Computed values

Q: What does LDA give for a 2D sheet of SSeW in P-3m1, trigonal (2 layers)?
A: The CBM depth below vacuum is 4.55 eV.

Q: What does GGA-PBE give for the (100) surface of Sc5InN6 in C2/m (13.7 Å film)?
A: The CBM depth below vacuum is 3.54 eV.

Q: What does GGA-PBE give for the (010) face of Ge2SnTe3 in Cm, monoclinic (8.6 Å film)?
A: The CBM depth below vacuum is 4.07 eV.

Q: What does GGA-PBEsol give for the (100) surface of monoclinic GaAlO3 in C2/m (11.7 Å film)?
A: The CBM depth below vacuum is 3.72 eV.

In the lab, GaAs (F-43m) shows an electron affinity of 4.07 eV (p-type).
Q: What does GGA-PBEsol give for the (11-20) face of WZ gallium(III) arsenide (10.0 Å film)?
A: The CBM depth below vacuum is 3.94 eV.

Q: What does HSE06 give for the (11-20) face of AlInS4Zn in R3m, rhombohedral (5.9 Å film) (remark: doubtful: the cells may differ in a second way, such as a distortion that only some of them made, so their differences needn't come from the stated change)?
A: The CBM depth below vacuum is 4.24 eV.

As measured, CuGaSe2 (I-42d) has an electron affinity of 4 eV.
Task: estimate the LDA result for the (110) face of chalcopyrite copper gallium selenide (7.9 Å film).
Answer: CBM depth below vacuum 4.08 eV

Q: What does HSE06+D3(BJ) give for the (010) surface of AlH3 in Pnnm (7.3 Å film) (remark: doubtful: the cells may differ in a second way, such as a distortion that only some of them made, so their differences needn't come from the stated change)?
A: The CBM depth below vacuum is 4.01 eV.

As measured, TiO2 (rutile, P42/mnm) has an electron affinity of 4 eV (single crystal, derived from Au barrier height, assuming effective mass 9 m0, Au Schottky barrier).
Q: What does PBE+U give for the (100) surface of rutile TiO2 in P42/mnm (9.2 Å film)?
A: The CBM depth below vacuum is 4.83 eV.

Q: What does r2SCAN+D3(BJ) give for neutral antisite S on the Se sublattice (S_{Se}) in a sheet of ordered GaSe0.5S0.5 (36-atom cell) (remark: doubtful)?
A: The CBM depth below vacuum is 3.52 eV.

Task: estimate the LDA result for a 2D sheet of indium(II) sulfide in C2/m, monoclinic (2 layers).
Answer: CBM depth below vacuum 4.18 eV

Task: estimate the GGA-PBEsol result for the (100) surface of YNbO4 in P21 (10.4 Å film).
Answer: CBM depth below vacuum 4.03 eV

Task: estimate the HSE06@PBE result for the (11-20) surface of In3AlP4 in P3m1 (4.1 Å film).
Answer: CBM depth below vacuum 3.39 eV

Q: What does GGA-PBEsol give for a (10-10)-oriented slab of Al5GaN6 (about 9 Å thick ({11-20} on the underlying hexagonal axes), with Sc for the outermost Al)?
A: The CBM depth below vacuum is 1.73 eV.

Q: What does HSE06 give for the (10-10) face of In6N5P in P31m, trigonal (16.4 Å film)?
A: The CBM depth below vacuum is 4.42 eV.

Q: What does LDA give for the (100) face of AlNO4 in P21, monoclinic (11.6 Å film)?
A: The CBM depth below vacuum is 5.29 eV.

Q: What does GGA-PBE give for the (100) face of AsFe2Ga in P21, monoclinic (4.5 Å film) (remark: doubtful)?
A: The CBM depth below vacuum is 4.33 eV.

Task: estimate the AM05 result for the (11-20) face of ordered Hg0.5Zn0.5S in R3m, rhombohedral (7.9 Å film).
Answer: CBM depth below vacuum 4.00 eV

Task: estimate the HSE06@PBE result for a 2D sheet of arsenic(III) selenide in C2/m, monoclinic (1 layer).
Answer: CBM depth below vacuum 4.14 eV

Q: What does r2SCAN+D4 give for a 2D sheet of ordered Bi2S1.5Te1.5 in C2/m, monoclinic (2 layers)?
A: The CBM depth below vacuum is 4.72 eV.

Task: estimate the r2SCAN+D3(BJ) result for the (11-20) surface of InGaP2 in P3m1 (6.0 Å film).
Answer: CBM depth below vacuum 4.38 eV

Experimentally, Si3N4 (amorphous) has an electron affinity of 2.1 eV.
Task: estimate the HSE06@PBE result for the (0001) surface of beta-Si3N4 in P63/m (5.8 Å film).
Answer: CBM depth below vacuum 3.35 eV

Task: estimate the GGA-PBEsol result for the (100) face of Pb4SSe2Te in C2/m, monoclinic (14.2 Å film).
Answer: CBM depth below vacuum 4.31 eV

Q: What does LDA give for the (010) face of titanium orthosilicate in Cmmm, orthorhombic (9.4 Å film)?
A: The CBM depth below vacuum is 7.07 eV.